At the r2SCAN ΔSCF on r2SCAN+rVV10 geometries level, a surface Si atom (bonded to O and 2 C, and to C of the adsorbate; 1.1 Å below the adsorbate-free surface's top heavy atom) beside reacted 3-hexyne (turned into C7H13 (with CH3 from the slab, on Si)) on amorphous SiO₂ bearing 2.1 trimethylsiloxy (OSiMe3) groups and 2.1 OH per nm² (surface coverage 0.69 nm⁻²) (remark: its lab check passed, but had no case like this; one small patch, and a learned potential made the glass; the surface is metastable, as it has a lower form; other products may be lower) shows a Si 2p3/2 BE (vs. E_vac of the adsorbate-free surface, one-point calibration to experiment) of 105.56 eV, a Si 2p3/2 relative binding energy (substrate line set to zero) of -2.82 eV, an initial-state component of the Si 2p3/2 binding energy shift with respect to the substrate line of -2.31 eV and a core-hole screening contribution to the Si 2p3/2 BE shift relative to the substrate signal of -0.51 eV.